1. rubidium nickel fluoride (Rb2NiF5) [P4/mmm, tetragonal], spins ferromagnetic: DFT-PBEsol (remark: doubtful) V/N 17.7 Å^3/atom
2. Ta11Cr [Cmmm], +1.6% biaxial strain in the (001) plane: MACE-MPA-0 (machine-learned potential) V/N 17.8 Å^3/atom
3. Co-Ni-Ag compound CoNi3Ag4 [R3m, rhombohedral]: MACE-MPA-0 (machine-learned potential) V/N 14.6 Å^3/atom
4. Au3AsSeS2 [Cm, monoclinic]: optB88-vdW V/N 23.3 Å^3/atom
5. PbHgTe2 [P4/mmm]: BEEF-vdW V/N 33.3 Å^3/atom
6. tungsten indium oxide (WInO4) [Cmmm, orthorhombic], +1% uniaxial strain along [010]: MACE-MPA-0 (machine-learned potential) (remark: doubtful: it relaxed to a cell whose proportions differ from the given one's by over 8%) V/N 12.8 Å^3/atom
7. CdB2O4 [I4/m, tetragonal], -3.6% uniaxial strain along [001]: MACE-MPA-0 (machine-learned potential) V/N 10.5 Å^3/atom
8. TaCoSi [Pnma]: PET-OMat-S (machine-learned potential) V/N 13.3 Å^3/atom